formula & symmetry & case & method & remark & magnetization M [μB per atom] \\
\hline
tetragonal CrNi$_2$Ga & P4/mmm, no. 123 & - & r²SCAN & - & 1.1 \\
orthorhombic Cr$_3$Rh$_{13}$ & Amm2, no. 38 & at 8 GPa & mBEEF & - & 0.3 \\
cubic Ba$_2$UMnO$_6$ & Fm$\bar{3}$m, no. 225 & - & PBEsol+U & - & 0.5 \\
trigonal Gd$_2$S$_2$Te & P$\bar{3}$m1, no. 164 & using the Ac$_2$S$_2$Te cell parameters & HSE06 & - & 2.8 \\
orthorhombic NiGeO$_3$ & Cmcm, no. 63 & - & HSE06 & - & 0.4 \\
Ba2Mn3Sb2O2 & I4/mmm & - & PBEsol+SOC & - & 0.9 \\
tetragonal VPd$_5$Te & P4/mmm, no. 123 & -1.5% uniaxial deformation along [001] & r²SCAN & - & 0.0 \\
tetragonal Mn$_3$Co$_3$Pt$_2$Ni$_2$ & P4mm, no. 99 & - & PBEsol & - & 1.8 \\
tetragonal Ta$_7$Co & I4/mmm, no. 139 & - & PBEsol+SOC & - & 0.1 \\
orthorhombic Ti$_2$Mo$_5$Co & Pmmm, no. 47 & +3% [100] uniaxial strain, lateral dimensions fixed & r²SCAN & - & 0.1 \\
rhombohedral Mg$_2$MnBr$_6$ & R$\bar{3}$, no. 148 & - & r²SCAN+rVV10 & - & 0.6 \\
wolframite-type NiMoO$_4$ & - & at 20 GPa & r²SCAN & - & 0.3 \\
trigonal Na$_3$CrBr$_6$ & P$\bar{3}$1c, no. 163 & - & r²SCAN & - & 0.3 \\
Ni2CoSn & F-43m & - & PBEsol & doubtful & 0.2 \\
tetragonal Mn$_2$Fe$_3$Pt$_2$Ni$_3$ & P4/mmm, no. 123 & - & PBEsol & not the ground state & 1.8 \\
TiNiSi-type MnCoSi & - & - & AM05 & - & 1.1 \\
FeSi5 & I4/mcm & on the lattice of FeGa5 & LDA & - & 0.3 \\
Fe2Pd5 & Immm & - & PBEsol & - & 1.1 \\
cubic HfFeCu$_4$ & F$\bar{4}$3m, no. 216 & - & r²SCAN & - & 0.3 \\
orthorhombic FeCo$_3$Ni$_4$ & Immm, no. 71 & - & OFR2 & - & 1.3 \\
ScTiCu4 & P4/mmm & - & PBEsol+SOC & - & 0.1 \\
tetragonal CrPt$_4$AuP & P4/mmm, no. 123 & - & LDA (VWN) & - & 0.5 \\
Pd2Pt3Ni2 & I4mm & - & r²SCAN-L & - & 0.3 \\
rhombohedral Fe$_3$Cu$_4$ & R3, no. 146 & - & r²SCAN & - & 1.2 \\
cubic MnCo$_7$ & Fm$\bar{3}$m, no. 225 & at 9 GPa & PBEsol & - & 1.3 \\
monoclinic Ca$_2$MnSbO$_6$ & C2/m, no. 12 & +2.4% [001]/[010] shear strain & r²SCAN & not the ground state & 0.4 \\
orthorhombic FeIn$_2$ & Fddd, no. 70 & - & WC & not the ground state & 0.6 \\
MnIr2Sn & Fm-3m & - & PBEsol+SOC & - & 1.2 \\
monoclinic Co$_2$NiCu$_3$Sn$_2$ & Pm, no. 6 & +1% uniaxial deformation along [001] & LDA & - & 0.2 \\
orthorhombic Cs$_2$Rh$_2$NiS$_4$ & Fmmm, no. 69 & - & r²SCAN & - & 0.2 \\
trigonal CaRuCoO$_6$ & P$\bar{3}$1m, no. 162 & using the SrRuCoO$_6$ cell parameters & PBEsol & - & 0.2 \\
HfVS3Te & P3m1 & +1.5% biaxial strain in the (0001) plane & rev-vdW-DF2 & - & 0.2 \\